{"compound": "bare amorphous InGaZnO4", "system": "surface Zn atom (bonded to 3 O, and to P of the adsorbate; 1.6 Å below the adsorbate-free surface's top heavy atom) beside intact adsorbed PH3, coverage 0.86 per nm²", "method": "r2SCAN on r2SCAN+rVV10 geometries", "remark": "one small patch, and a learned potential made the glass", "Bader charge of Zn (ground state) [e]": 1.18, "Bader charge of Zn (with the core hole, counting its charge) [e]": 1.75}